Simulation summary

With LDA on r2SCAN+rVV10 geometries, we obtain for a free-standing HfO2 slab (parent phase: polar orthorhombic Pca21, orientation: (111), cation layers: 6) (polarization along c, 1×2 surface cell, positive and negative polar surfaces bearing 2 OH⁻ and 2 H⁺ respectively, La-doped (2 on Hf sites, with 1 O vacancy, per 90 Å² cell), dopants in the surface cation layer on the negative side) (remark: the same calculation in r2SCAN+rVV10 missed its lab check; includes a lasting rearrangement of the host) a segregation energy E_seg relative to the centre of the film (negative if favourable) of -1.671 eV per La.
Calculations on an isolated AlN(0001) slab of 7 cation planes built from the P6_3mc wurtzite phase (2×2 slab, 3 OH⁻ on the positive face and 3 H⁺ on the negative face, 1 La on the Al sublattice per 33 Å² cell, in the outermost cation layer next to the H⁺-covered face) with PBEsol on r2SCAN+rVV10 geometries (remark: the same calculation in r2SCAN+rVV10 missed its lab check; includes a lasting rearrangement of the host) yield a segregation energy E_seg relative to the centre of the film (negative if favourable) of -1.937 eV per La.
With r2SCAN+rVV10, we obtain for a free-standing (101) film of 6 cation layers cut from tetragonal (P42/nmc) Hf0.5Zr0.5O2 (indexed on a 3.6 × 3.6 × 5.2 Å cell, Hf and Zr in alternate planes, 1×2 cell, bare, doped with 2 La for Hf and 1 O vacancy per 90 Å² cell, dopants in the second cation layer at the face with the lower vacuum level before doping) (remark: this method missed its lab check; the doped film is only metastable with the dopants in the middle) a segregation energy E_seg relative to the centre of the film (negative if favourable) of -0.609 eV per La.
With r2SCAN on r2SCAN+rVV10 geometries, we obtain for a slab model of the monoclinic ZrO2 (-111) surface (P21/c, free-standing, 6 cation layers) (H2O-covered faces (2 per face), doped with 2 La on Zr sites and 1 O vacancy per 44 Å² cell, dopants in the topmost cation layer) (remark: the same calculation in r2SCAN+rVV10 missed its lab check; includes a lasting rearrangement of the host) a segregation energy E_seg relative to the centre of the film (negative if favourable) of -1.113 eV per La.